DFT results

tetragonal ordered Cs₀.₈K₀.₂Au (110) in P4/mmm, 11.7 Å thick film by PET-MAD-S 1.6+D3(BJ) (machine-learned potential) => surface energy σ 0.31 J m-2
hexagonal BaGeAs (112̄0) in P6̄m2, 18.3 Å thick film by MACE-MPA-0 (machine-learned potential) => surface energy σ 0.36 J m-2